DFT results

Within r2SCAN+U, Sr2FeUO6 [P2_1/c] is found to have a root-mean-square displacement of strontium atoms along a at 298 K of 0.089 Å, an rms displacement u_rms of Sr along [010] at T = 298 K of 0.092 Å, an rms vibrational amplitude of strontium in the c direction at 298 K of 0.090 Å, a root-mean-square displacement of iron atoms along a at 298 K of 0.078 Å, an rms displacement u_rms of Fe along [010] at T = 298 K of 0.078 Å and an rms vibrational amplitude of iron in the c direction at 298 K of 0.074 Å.

Within r2SCAN, Sc2P3N7 [P-42_1m] (at 300 K) is found to have a frequency at which the normalised accumulated lattice thermal conductivity reaches 50% of 92 cm^-1 and a frequency at which the normalised accumulated lattice thermal conductivity reaches 90% of 278 cm^-1.

Within r2SCAN+U, Mg14CoVO16 [P4/mmm] is found to have a √⟨u²⟩ per Cartesian component for Mg at 298 K of 0.063 Å, a √⟨u²⟩ per Cartesian component for Co at 298 K of 0.060 Å, a √⟨u²⟩ per Cartesian component for V at 298 K of 0.053 Å and a √⟨u²⟩ per Cartesian component for O at 298 K of 0.063 Å.

Fe(SeO3)F [P2_1/c] (at 600 K) was studied in r2SCAN+U, where its lattice thermal conductivity κL equals 2.4 W/mK, its isotopically pure lattice thermal conductivity equals 2.5 W/mK, its lattice thermal conductivity at a grain size of 100 nm equals 2.0 W/mK, its lattice contribution to the thermal diffusivity equals 0.82 mm²/s, its CV per unit volume equals 2.97 MJ/(m³ K) and its heat-capacity-weighted mean anharmonic linewidth relative to frequency (%) equals 4.8.

Within r2SCAN, AgAuF4 [I4/mcm] is found to have a max. phonon frequency of 600 cm^-1, a highest zone-center longitudinal optical phonon frequency of 592 cm^-1, a phonon band centre of 231 cm^-1, a Debye temperature from the mean lattice vibrational frequency of 442 K, a largest gap in the phonon spectrum of 249 cm^-1 and a zero-point energy of 42.9 meV atom⁻¹.

Within r2SCAN, SnTa(PO4)3 [R3c] (remark: has imaginary modes) is found to have an electronic contribution to the dielectric constant of 2.85, an index of refraction (n) of 1.69, an optical anisotropy Δn of 0.022, a reflectivity below the band gap of 0.066, an electronic polarizability volume of 22.2 Å³ per formula unit and a highest LO frequency of the IR-active modes of 1267 cm^-1.

Within HSE06 + SOC, electron transport in Ca3Ni7B2 [R-3m] is found to have a peak thermoelectric power factor per relaxation time at room temperature of 11 ×10¹⁰ W/(m K² s), a peak thermoelectric power factor per relaxation time at 600 K of 19 ×10¹⁰ W/(m K² s) and a peak thermoelectric power factor per relaxation time at 900 K of 16 ×10¹⁰ W/(m K² s).

Within r2SCAN+rVV10, Rb2PbTh2Te6 [C2/m] (at 300 K) is found to have a frequency at which the normalised accumulated lattice thermal conductivity reaches 50% of 24 cm^-1 and a frequency at which the normalised accumulated lattice thermal conductivity reaches 90% of 58 cm^-1.

Within HSE06, KCrF3 [C2/m] is found to have an electronic contribution to the dielectric constant of 2.27, an index of refraction (n) of 1.51, an optical anisotropy Δn of 0.044, a reflectivity below the band gap of 0.041 and an electronic polarizability volume of 5.16 Å³ per formula unit.

Within r2SCAN, CaAl2S4 [Pnma] is found to have a max. phonon frequency of 529 cm^-1, a highest zone-center longitudinal optical phonon frequency of 529 cm^-1, a phonon band centre of 255 cm^-1, a Debye temperature from the mean lattice vibrational frequency of 489 K, a largest gap in the phonon spectrum of 8 cm^-1 and a zero-point energy of 47.4 meV atom⁻¹.

Within r2SCAN, Y3Ru2Ge3 [Cmcm] is found to have a superconducting energy gap of 0.020 meV, a superconducting London penetration depth of 110 nm, a coherence length of 2300 nm, a Sommerfeld constant γ including the electron-phonon factor (1 + λ) of 11 mJ/(K² mol of formula units), a total density of states at EF (spin up + spin down) of 0.41 per eV per atom and a plasma frequency ωp of 2.2 eV.

Within r2SCAN + SOC, positive charge carriers (holes) in AgIn(SeO4)2 [C2/m] (remark: The undoped crystal's own electrons and holes change the coefficient by 10 μV/K or more up to 10¹⁸ per cm³ at 900 K, and the second set's often at heavier doping and lower temperature too. Those values hang on the gap, and on giving electrons and holes the same relaxation time. r2SCAN usually makes a gap too narrow. HSE06 gives these bands a gap of 2.76 eV; The holes are so heavy that they may hop rather than move in bands, which the calculation assumes) is found to have a peak thermoelectric power factor per relaxation time at room temperature of 10 ×10¹⁰ W/(m K² s), a peak thermoelectric power factor per relaxation time at 600 K of 9.3 ×10¹⁰ W/(m K² s) and a peak thermoelectric power factor per relaxation time at 900 K of 8.5 ×10¹⁰ W/(m K² s).